First-principles data

r2SCAN+D3(BJ)-ATM gives the Al2 Cu1 I1 Se3 (010) surface in Cm (9.7 Å thick layer) an E_surf of 0.61 J/m^2. PBEsol+D3(BJ) gives a neutral In-on-Ga antisite defect in As2 Ga1 In3 N2 in Cm (48-atom supercell, referenced to the pure elements) (remark: doubtful: it includes the strain energy of another functional's geometry) an energy of formation of 0.50 eV. DFT-PBEsol gives Co1 Fe2 in P-3m1 (remark: doubtful) a density of states within about 0.4 eV of the Fermi energy of 0.839 states/eV per atom. DFT-PBEsol predicts that a neutral Au vacancy (3-fold site) in Au4InP10 in R3m (30-atom cell, from the pure elements) has an energy of formation of 1.72 eV. DFT-r2SCAN predicts that Ga-site Si in Ga1 Pt3 Sc4 in R-3m (substituted fraction x = 1/4) has a density of states within about 0.4 eV of the Fermi energy of 0.555 states/eV per atom. MACE-MPA-0 (machine-learned potential) predicts that MgZr3Co4 in C2/m has a V/N of 15.6 Å3/atom. rMS-RPBEl predicts that Ta8Ag3Au in P1 (remark: doubtful: it includes the strain energy of another functional's geometry) has a formation energy referenced to the C2/m phases of Ta2Au and Ta2Ag of -0.757 meV per atom. MACE-MPA-0+D3(BJ) (machine-learned potential) predicts that O2 Sr1 Zn1 in P3_121 has a modulus of rigidity (Hill average) of 28.96 GPa, a modulus of elasticity (Hill average) of 78.83 GPa, an elastic stiffness coefficient c11 of 139.9 GPa, an elastic stiffness coefficient c12 of 88.42 GPa, an elastic stiffness coefficient c13 of 68.72 GPa and an elastic stiffness coefficient c33 of 124.4 GPa. HISS gives the Ga3 Ni2 Rh1 Zr3 (10-10) surface in P-62m (6.0 Å thick layer) (remark: doubtful: it includes the strain energy of another functional's geometry) an E_surf of 2.44 J/m^2. DFT-PBEsol predicts that a neutral La vacancy in Ge1 La1 Ru2 Si1 in I4mm (25-atom supercell, referenced to the pure elements) has an energy of formation of 5.06 eV. HSE12 predicts that the Co2 Ni4 Pd3 (001) surface in C2/m (11.0 Å thick layer) has a calculated E_gap of 0.00 eV. v2-sregTM predicts that the Fe3 Si1 (0001) surface in P6_3/mmc (6.1 Å thick layer) has a vacuum work function of 4.88 eV.